SCAN run on Fe7GaN2 [P4/mmm] finished: net magnetic moment μ = 1.73 μB/atom